Computed values

* tetragonal NbTbBa2O6(1 1 0) in No. 87, outermost layer O, subsurface 2 Ba and, on the other side, outermost layer O, subsurface TbNbO2: r2SCAN average surface energy of the two slab faces 1.06 J m⁻², energy of filled surface states above the top of the valence band 0.73 eV, isotropic part of the mean tensile surface stress 1.2 N/m
* hexagonal GaPdU(10-10) in No. 189, outermost layer half a plane of Ga, subsurface Pd and, on the other side, outermost layer half a plane of Ga, subsurface GaPdU: r2SCAN average surface energy of the two slab faces 1.38 J m⁻², isotropic part of the mean tensile surface stress 0.7 N/m